DFT results

[r2SCAN+rVV10] clean (110) facet of rutile-structured SnO2, ligand transfer O* + PCl3 → O-PCl2* + Cl*, which hands Cl to a top Sn atom (originally bonded to 5 O), A = 1.29 nm² per surface cell (remark: sensitive to the slab's thickness): new chlorine–tin bond length in the product = 2.36 angstrom, new phosphorus–oxygen bond length in the product = 1.59 angstrom